| formula | theory | remark | result |
|---|---|---|---|
| Pd(001) on HfO2(−111) (baddeleyite structure) | r2SCAN+rVV10 with HSE06 band edges | - | electron Schottky barrier 2.60 eV |
| Fe(110) on ZnO(10−10) (wurtzite structure) | r2SCAN+rVV10 with HSE06 band edges | - | electron Schottky barrier -0.0826 eV |
| Pd (110)/single-layer ZrSe3 junction | r2SCAN+rVV10 | the sheet didn't stay whole | unrelaxed work of adhesion 2.31 J m⁻²; monolayer–substrate separation 1.63 angstrom; WF of the contact 4.89 eV; change in E_vac after adding the 2D layer 0.0331 eV |
| AlSb (110) [F-43m] with a TiO2 (101) [I4_1/amd] overlayer | r2SCAN+rVV10 with HSE06 band edges | - | valence band discontinuity ΔEv (positive if higher in TiO2) -2.89 eV; conduction band discontinuity ΔEc (positive if higher in TiO2) -0.855 eV |
| Cmcm SrSn(111) on I4/mmm Bi2O2Se(101) | r2SCAN+rVV10 | - | shortest interatomic distance across the interface 2.37 angstrom; interfacial dipole 0.187 eV |
| Pt3Te4 (0001) [R-3m] on a CoSi2 (111) [Fm-3m] substrate | r2SCAN+rVV10 | - | W_sep 0.944 J m⁻²; shortest interatomic distance across the interface 2.61 angstrom; contact potential difference V_CPD -0.486 eV |
| TaB2 (10-12) [P6/mmm] on a ZnTe (100) [F-43m] substrate, lattice match 2 | r2SCAN+rVV10 | this method failed a lab check: work of separation | W_sep 1.90 J m⁻² |
| P-6m2 NbN(10-10) on I41/amd ScVO4(110) | r2SCAN+rVV10 | - | shortest interatomic distance across the interface 2.01 angstrom; interfacial dipole -0.415 eV |